Computed values

compound & symmetry & theory & remark & mixing energy relative to Sc6As3Sb2Bi and Sc6P3Sb2Bi in the C2/m structure [meV/atom] \\
\hline
monoclinic Sc6As2PSb2Bi & #12 & SCAN & doubtful: it includes the strain energy of another functional's geometry & 0.965 \\